Simulation summary

| crystal | space group | case | theory | remark | result |
|---|---|---|---|---|---|
| PtCoO2 | R-3m, rhombohedral | - | DFT (PBEsol) | doubtful | average Fermi velocity 5.871 10⁵ m/s |
| HfGe2TiO8 | I-4, tetragonal | - | DFT (r2SCAN) | - | mean atomic volume 9.9 Å3/atom |
| Hf2Ti2CN(010) surface | Cmmm, orthorhombic | 7.6-Å-thick slab | rev-vdW-DF2 | doubtful: it includes the strain energy of another functional's geometry | surface energy 2.78 J m⁻² |
| MnZnO2(11-20) surface | P-6m2, hexagonal | 7.1-Å-thick slab | WC | not the ground state | vacuum work function 3.19 eV |
| Pb4SSeTe2 | R3m | Cl substituting for S, 1 in 4 | DFT (LDA) | - | a 4.398 Å; c 42.32 Å; ⟨dNN⟩ (dopant site, 6-fold coordination) 3.081 Å; per-atom volume change ΔV/V0 0.807 % |
| Pd(111) surface | - | 17.9-Å-thick slab | RPBE | - | density of electronic states g(E) within roughly 0.2 eV on either side of the Fermi level 2.196 states/eV per atom |
| Sc5AlN6 | P31m | - | DFT (PBEsol) | - | mean atomic volume 12.6 Å3/atom |
| TiZrN2 | P4/mmm, tetragonal | Va_N[0] (next to 2 Ti and 4 Zr), periodic cell with 32 atoms | DFT (PBEsol) | - | density of electronic states g(E) within roughly 0.4 eV on either side of the Fermi level 0.426 states/eV per atom |
| Sn3Ge | P-4m2, tetragonal | Va_Ge[0], -1.6% biaxial strain in the (001) plane, 32-atom supercell | DFT (PBEsol) | - | density of electronic states g(E) within roughly 0.4 eV on either side of the Fermi level 0.309 states/eV per atom |
| Fe2As(001) surface | P4/nmm, tetragonal | 17.3-Å-thick slab | PET-OMat-S (machine-learned potential) | - | surface energy 0.74 J m⁻² |
| W2Mo2S5Se3 | P3m1, trigonal | Va_Mo[0] (site 2 of 2), periodic cell with 36 atoms | DFT (LDA) | doubtful | net spin magnetization integrated over the cell 0.074 μ_B |
| CuPt-ordered InGaAs2 | R3m, rhombohedral | As_In[0], 28-atom supercell, referenced to the pure elements | DFT (PBE) | doubtful: it includes the strain energy of another functional's geometry | ΔEf 1.28 eV |